Calculated properties

Within optB88-vdW, Sc5Ir4In (space group P4/mmm) (remark: doubtful: it includes the strain energy of another functional's geometry) is found to have a formation energy of -1.0 eV/atom.
Within HSE06, tetragonal HfTiCoIn (space group P4mm, No. 99) (remark: doubtful: it includes the strain energy of another functional's geometry) is found to have a formation energy of -0.3 eV/atom.
monoclinic La2Zn2SiGe (space group C2/m, No. 12) was studied in HSE06, where its formation energy equals -0.8 eV/atom.
monoclinic TlIn3Ga4C6 (space group Pm, No. 6) was studied in PET-MAD-S 1.6 (machine-learned potential), where its formation energy equals 0.8 eV/atom.
Within PET-OMat-S (machine-learned potential), Ti5Ru4Pd (space group P4/mmm) is found to have a formation energy of -0.7 eV/atom.
orthorhombic MnZn4Ga8 (space group Immm, No. 71) was studied in MACE-MPA-0 (machine-learned potential), where its formation energy equals 0.0 eV/atom.
Within MS2, orthorhombic Sr2LaMg3Pd6Hg3 (space group F222, No. 22) (remark: doubtful: it includes the strain energy of another functional's geometry) is found to have a formation energy of -0.5 eV/atom.
Within rSCAN, triclinic Cs4Se2TeS3 (space group P1, No. 1) (remark: doubtful: it includes the strain energy of another functional's geometry) is found to have a formation energy of -0.9 eV/atom.
Within LDA, Sr2SiGeS6 (space group Fm-3m) is found to have a formation energy of -1.1 eV/atom.
As measured, CdSiP2 (I-42d) has a formation enthalpy of -108.8 kJ/mol. Within HSE06, cadmium silicon phosphide chalcopyrite is found to have a formation energy of -0.3 eV/atom.
rhombohedral Au6Cu7 (space group R-3m, No. 166) was studied in HSE06 (remark: doubtful: it includes the strain energy of another functional's geometry), where its formation energy equals 0.0 eV/atom.
orthorhombic Ti2CrCN2 (space group Immm, No. 71) was studied in r2SCAN+rVV10 (remark: doubtful: it includes the strain energy of another functional's geometry), where its formation energy equals -1.3 eV/atom.
monoclinic GeSbTe3 (space group C2/m, No. 12) was studied in PET-OMat-S (machine-learned potential), where its formation energy equals -0.1 eV/atom.
Within r2SCAN+D4, rhombohedral Ag6AsPO6 (space group R3, No. 146) is found to have a formation energy of -0.8 eV/atom.
Within LDA, Sr5N2S2 (space group C2/m) (remark: doubtful: it includes the strain energy of another functional's geometry) is found to have a formation energy of -1.4 eV/atom.
Within PET-MAD-S 1.6 (machine-learned potential), trigonal CuZnAs (space group P-3m1, No. 164) is found to have a formation energy of 0.0 eV/atom.
rhombohedral VRuTe3 (space group R-3, No. 148) was studied in r2SCAN, where its formation energy equals -0.4 eV/atom.
Within PBEsol, Sc3AgRh2Ge3 (space group Amm2) is found to have a formation energy of -0.9 eV/atom.
tetragonal YSc2Sb3 (space group I4/mmm, No. 139) was studied in r2SCAN-L (remark: doubtful: it includes the strain energy of another functional's geometry), where its formation energy equals -1.1 eV/atom.
Within r2SCAN, Ti8CoNi3 (space group C2/m) (remark: doubtful: a missing or small moment may come from starting with too little spin, or none) is found to have a formation energy of -0.3 eV/atom.
Within r2SCAN+SOC, orthorhombic CuAsSe (space group Pnma, No. 62) (remark: doubtful: it includes the strain energy of another functional's geometry) is found to have a formation energy of -0.2 eV/atom.
An ultrathin sheet of trigonal lead iodide (PbI2) (space group P3m1, No. 156) (1L) was studied in r2SCAN (remark: doubtful: it includes the strain energy of another functional's geometry), where its formation energy equals -0.9 eV/atom.
SrInAlGe2 (space group P3m1) was studied in r2SCAN, where its formation energy equals -0.4 eV/atom.
Within HSE06, monoclinic Hf6C3N2O (space group C2/m, No. 12) (remark: doubtful: it includes the strain energy of another functional's geometry) is found to have a formation energy of -1.6 eV/atom.